- In₃AlN₃As [No. 6], neutral In vacancy (site 3 of 3), calculated in a cell of 32 atoms: DFT (PBEsol) density of states within about 0.4 eV of the Fermi level 0.211 states/eV per atom
- ZrTi4Co [P4/mmm], Ta substituting for Zr, 1 in 4: DFT (PBEsol) density of states within about 0.4 eV of the Fermi level 1.175 states/eV per atom, spin polarisation near the Fermi level -0.34 %, net spin moment of the cell 0.746 μB, largest spin moment on one atom 0.309 μB
- post-perovskite CaIrO₃: r²SCAN+SOC density of states within about 0.4 eV of the Fermi level 0.348 states/eV per atom, largest spin moment on one atom 0.503 μB, largest orbital moment on one atom, in size 0.032 μB
- Hf5Ge3 [P63/mcm], Pb substituting for Hf (8-fold site), 1 in 20: vdW-DF density of states within about 0.4 eV of the Fermi level 0.534 states/eV per atom
- Ti₂WAgAl₈ [No. 99], Al-site Cd (next to 8 Al and 4 W), 1 in every 16 substituted: DFT (PBEsol) density of states within about 0.4 eV of the Fermi level 0.557 states/eV per atom, largest spin moment on one atom 0.000 μB
- Pt₂Ni₁₂Ge₇ [No. 174], Ge-site In (site 1 of 3), 1 in every 14 substituted: hybrid DFT (HSE06) density of states within about 0.4 eV of the Fermi level 0.286 states/eV per atom
- CuO [No. 131]: BEEF-vdW density of states within about 0.4 eV of the Fermi level 0.578 states/eV per atom
- Ti2TaCu6 [P6/mmm], Li substituting for Cu, 5.56% Li: r²SCAN+SOC density of states within about 0.4 eV of the Fermi level 0.548 states/eV per atom